4H-SiC, silicon-site copper, 4H polytype, charge -1, spin 1, on the hexagonal site of Si, about C3v symmetry, nucleus: C with 4 Si at 1.88 to 1.90 Å, 4.76 Å from the atom with the most spin, mean of 6 alike
functional: r2SCAN on HSE06 geometries
remark: not fully relaxed; in a test radical the isotropic part was over 25% off the all-electron value
carbon-13 contact hyperfine coupling: 7.19 MHz
dipolar ¹³C hyperfine coupling constant T (A∥ = a<sub>iso</sub> + 2T): 2.09 MHz